Formula & System & Theory & Remark & Result \\
\hline
wurtzite Al0.67Sc0.33N with Mg on 12.5% of the cation sites and compensating vacancies on 4.17% of the N sites & stress-free, one quasi-random Al26Sc16Mg6N46 cell, uniform polarization reversal through the layered hexagonal structure & HSE06 on r²SCAN+rVV10 geometries & - & theoretical band gap (at the transition state) 1.42 eV \\
polar orthorhombic Hf0.5Zr0.5O2 with Ce substituting for 6.25% of the cations & lattice-matched to the polar phase's (001) plane under 0% biaxial strain, own minimum-energy orientation, cation disorder from a single Hf15Zr15Ce2O64 SQS & DFT (PBEsol) & not checked against measurements & theoretical band gap (counting any defect levels) 2.09 eV \\
polar orthorhombic HfO2 with Ce substituting for 9.38% of the cations & cell relaxed to zero stress, single Hf29Ce3O64 SQS, lowest-energy polarization inversion path found with no imposed uniformity, 32 f.u. & HSE06 on r²SCAN+rVV10 geometries & - & theoretical band gap (at the transition state) 3.90 eV \\
brookite-type TiO2 in which hafnium replaces 4 of the titanium atoms in 8 formula units & one SQS realization, zero-stress geometry, s.g. P1 & HSE06 on r²SCAN+rVV10 geometries & not checked against measurements; the brookite cell's phonons weren't tested & theoretical band gap 4.33 eV \\
AlN in the flat-layer P6_3/mmc-type hexagonal structure (planarity imposed), with Mg on 12.5% and Si on 12.5% of cation sites & fully relaxed Al36Mg6Si6N48 supercell, one special quasi-random structure & r2SCAN meta-GGA & the same calculation in HSE06 missed its lab check & theoretical band gap (counting any defect levels) 3.64 eV \\
bulk tetragonal (P4mm) PbZr0.5Ti0.5O3 & ordered alloy, stress-free & r²SCAN+rVV10 & not checked against measurements & theoretical band gap 2.80 eV \\
perovskite SrTiO3 with 1 Ti replaced by Nb and 1 O by N in a supercell of 4 formula units & most favorable arrangement found, P1 symmetry, no external stress & DFT (PBEsol) & not checked against measurements & theoretical band gap 1.75 eV \\
5-layer stack of WS2 in AbA BcB CbC BcB CbC stacking & stacking written from the bottom layer up, anion sites capitalized & HSE06 on r²SCAN+rVV10 geometries & not checked against measurements & theoretical band gap 1.69 eV \\